Calculated properties

AlN(0001), with NH2 on three in four of the top Al atoms and NH3 on the rest, band of the wag of NH2 bonded to Al (mixed with the rock of NH2 bonded to Al; motion of the slab's own bonds; the highest in wavenumber of 3 such; one mode per cell), 1.0 nm² cell by r2SCAN+rVV10 (remark: the slab has an unscreened polarization field) -> harmonic wavenumber 753 cm-1
FCC Al grain boundary (Σ9, asymmetric tilt, axis [1-10], planes (11 11 -1)/(-1-11)) by r2SCAN meta-GGA (remark: not checked against measurements) -> work of separation 1.44 J/m²
T-phase (P42/nmc) Hf0.5Zr0.5O2 (101) film with 5 layers of metal ions and vacuum on both sides, indexed on a 3.6 × 3.6 × 5.2 Å cell, Hf and Zr in alternate planes, with 1 × (3 O replaced by 2 N) on each face per 45 Å² cell by r2SCAN+rVV10 (remark: not checked against measurements; it may have no barrier to the lower form; only metastable) -> mean bond length of N bound to 4 cations (inside the film) 2.20 Å, mean Bader charge of N bound to 4 cations (inside the film) -1.71 e
polar orthorhombic (Pca21) ZrO2 with Gd on 12.5% of the cation sites, Ge on 6.25% of the cation sites and compensating vacancies on 3.12% of the O sites, stress-free, one quasi-random Zr26Gd4Ge2O62 cell by HSE06 hybrid DFT (remark: not checked against measurements; the polar phase is strongly distorted) -> mean optical permittivity 4.48
monoclinic HfO2, Ta_Hf defect, charge 0, spin 1/2, about C1 symmetry, nucleus: O with 2 Hf at 2.04 to 2.14 Å and 1 Ta at 2.05 Å, 2.05 Å from the atom with the most spin by r2SCAN on HSE06 geometries (remark: in a test radical the isotropic part was over 25% off the all-electron value) -> isotropic ¹⁷O hyperfine coupling a 0.33 MHz, axial ¹⁷O hyperfine coupling b (A∥ = a + 2b) -2.91 MHz
reaction Si2Cl6* → 2 SiCl3* on Ni-terminated δ-Ni2Si(100) (axes b < a < c) by harmonic transition-state theory on optB88-vdW//rev-vdW-DF2 (remark: the same calculation in rev-vdW-DF2 missed its lab check on barriers; only an estimate, as no saddle converged) -> log10 of the forward rate constant in s⁻¹ (200 °C) 9.1, log10 of the forward rate constant in s⁻¹ (300 °C) 9.8, log10 of the forward rate constant in s⁻¹ (400 °C) 10.2, log10 of the backward rate constant in s⁻¹ (300 °C, per site at unit coverages) -7.7, log10 of the reaction probability per collision from the gas (300 °C) 0.0
melt-quenched amorphous InGaZnO4 (quench rate 270 K/ps), O atom (neighbours Ga at 1.80 Å (which has 4 O), Zn at 1.94 Å (4 O), Zn at 1.96 Å (4 O); 2.43 Å from the defect) at interstitial H (charge 0; as H on metal; nearest metals Zn at 1.8 Å, Ga at 2.3 Å, Zn at 2.4 Å, Ga at 2.5 Å and Ga at 3.3 Å) by r2SCAN meta-GGA (remark: a learned potential made the glass; the structure isn't a minimum in HSE06; this form is never the stable one in HSE06) -> isotropic ¹⁷O hyperfine coupling -33.1 MHz, principal ¹⁷O hyperfine value (smallest in size) -18.1 MHz, principal ¹⁷O hyperfine value (middle in size) -18.3 MHz, principal ¹⁷O hyperfine value (largest in size) -63.0 MHz
Ir by HSE06 hybrid DFT (remark: not checked against measurements) -> ballistic conductance per area (across the (001) plane) 1.93 ×10¹⁵ S/m², ballistic conductance per area (across the (110) plane) 1.92 ×10¹⁵ S/m², ballistic conductance per area (across the (111) plane) 1.79 ×10¹⁵ S/m², ballistic conductance per area (mean over all planes) 1.92 ×10¹⁵ S/m²
elementary step CH3CO* + * → CH3* + CO* on Pt(111) by optB88-vdW//rev-vdW-DF2 (remark: not checked against measurements) -> reaction energy (each species adsorbed separately) -0.52 eV
gaseous BHEt⁻, singlet, anion of: ethylhydridoboron by ωB97X-D3(BJ) (remark: a ground state's spin is unsure) -> Hirshfeld charge on the B atom -0.47 e, Hirshfeld charge on the lone H on the central B -0.15 e, Hirshfeld charge on the ethyl ligand -0.38 e
NbIrSi (Pnma), r2SCAN structure, axes b < a < c by r2SCAN meta-GGA -> ballistic conductance per area (across the (001) plane) 0.138 ×10¹⁵ S/m², ballistic conductance per area (across the (100) plane) 0.156 ×10¹⁵ S/m², ballistic conductance per area (across the (010) plane) 0.183 ×10¹⁵ S/m², ballistic conductance per area (across the (110) plane) 0.176 ×10¹⁵ S/m², ballistic conductance per area (across the (101) plane) 0.147 ×10¹⁵ S/m², ballistic conductance per area (across the (011) plane) 0.178 ×10¹⁵ S/m²
dissociative electron attachment to gas-phase SbH2Cl yielding SbH2⁻ + Cl by PBE0-D3(BJ)//ωB97X-D3(BJ) (remark: not checked against measurements) -> thermochemical threshold energy at 0 K 1.91 eV
pristine RuAl(110), Cl atom (in Cl3MoO; bonded to Mo, and to Ru of the surface) of reacted MoOCl4 (split into Cl3MoO (on Al and Ru) and Cl (on Al and Ru)), adsorbed at a surface density of 1.00 × 10¹⁴ per cm² by r2SCAN ΔSCF on r2SCAN+rVV10 geometries (remark: its lab check passed, but had no case like this; other products may be lower) -> core-level Cl 2p3/2 binding energy (from the Fermi level, calibrated to one measured line) 198.80 eV
otherwise hydrogen-terminated Si(001) 2x1 surface, reaction BH2* + H* → BH* + H2(g) (elimination from an adsorbed fragment; the group's H leaves with the other site's H) at the two atoms of one dimer (Si-BH2 and Si-H), surface cell area 2.36 nm² by RPBE//r2SCAN+rVV10 (remark: not checked against measurements) -> activation barrier 2.57 eV
SiO2 in the amorphous state, one Ne atom, closest guest–host pair Ne···O at 2.69 Å, in one cell's bottleneck, bounded by a ring of 9 Si plus 9 O and centred 2.62 Å from the nearest atom of the glass without the guest by rev-vdW-DF2 on r2SCAN+rVV10 geometries (remark: not checked against measurements; a learned potential made the glass) -> barrier to permeation (highest point of the easiest path through the glass, relative to the free gas) 0.03 eV, barrier to diffusion (highest point of the easiest path through the glass, relative to the lowest site) 0.11 eV
splitting of surface-bound C2H5 into surface-bound CH3CH and one hydrogen adatom on the molybdenum/silicon-terminated (110) face of tetragonal MoSi2 by rev-vdW-DF2 (remark: not checked against measurements) -> reaction energy (each species adsorbed separately) -0.09 eV
initially bare Si0.5Ge0.5(100), with buckled dimers (p(2×2)), after adsorbing 4.9 HCl per nm², reaction HCl(g) → HCl(surface, split or whole), surface unit cell of 1.23 nm² by HSE06//r2SCAN+rVV10 (remark: r2SCAN+rVV10 missed its lab check on metals; a rebuilt layer, which a real surface needn't reach; one random arrangement of the alloy) -> mean reaction energy (from zero up to this coverage) -1.81 eV, mean reaction energy (from 3.3 per nm² up to this coverage) -0.72 eV
amorphous In-Ga-Zn oxide (In:Ga:Zn = 2:1:1), H atom (of a hydroxyl; nearest O at 0.986 and 1.80 Å; its O has In at 2.22 Å (which has 5 O), In at 2.30 Å (6 O), In at 2.45 Å (6 O)) at interstitial H (charge +1; as a hydroxyl; nearest metals In at 2.6 Å, Ga at 2.6 Å, In at 2.6 Å, Ga at 2.6 Å and In at 2.9 Å) by LAK on r2SCAN geometries (remark: such values missed their lab check, which had only other elements; a learned potential made the glass; includes a lasting rearrangement of the glass) -> quadrupole coupling C_Q of ²H 0.231 MHz, field-gradient asymmetry η 0.11
gas-phase dissociation Se(NMe2)(OH) → Se(NMe2) + OH by PBE0-D3(BJ)//ωB97X-D3(BJ) (remark: not checked against measurements) -> bond dissociation energy at 0 K 2.48 eV
gas-phase reaction AlH2(MeCp) → AlH3 + cyclo[C(CH2)CHCHCHCH] by ωB97M(2)//PBE0-D3(BJ) (remark: the same calculation in ωB97M-V missed its lab check) -> reaction enthalpy at 298 K 202.5 kJ/mol
the gas-phase reaction CH2CHCCH → CH2CCCH + H by ωB97M(2)//PBE0-D3(BJ) -> reaction enthalpy at 298 K 425.8 kJ/mol
tetragonal SrTiO3 (I4/mcm, #140), V_Sr defect, charge -1, spin 1/2, about C1 symmetry, nucleus: O with 2 Ti at 2.08 to 2.09 Å and 2 Sr at 2.72 to 2.78 Å, with the most spin by HSE06 hybrid DFT (remark: this charge is never the stable one; some of the distortion may be the host's own) -> net p spin on the atom (in its PAW sphere) 0.668 electrons
porous organosilicate glass (SiCOH) with two methyl groups to three Si (modelled as Si27C18O45H54), one Xe atom, at one cell's bottleneck, centred 2.39 Å from the nearest atom of the undisturbed glass, closest contact Xe to H 3.01 Å by r2SCAN+rVV10 (remark: not checked against measurements; the glass is a bond-switching model; the gas only turns or shifts at the saddle; one of the path's saddles is unconfirmed, so the barrier may be too low; the top is approximate, as no saddle converged) -> barrier to permeation (highest point of the easiest path through the glass, relative to the free gas) -0.04 eV, barrier to diffusion (highest point of the easiest path through the glass, relative to the lowest site) 0.22 eV, zero-point correction to the barrier to permeation 0.01 eV
HCOOH on an unpassivated rutile TiO2(110) surface, molecular adsorption, coverage 0.87 nm⁻² by ωB97M-V//r2SCAN+rVV10 (remark: depends on the slab's thickness; at best metastable, as a reacted form is lower in r2SCAN+rVV10) -> adsorption energy (negative if bound) -1.39 eV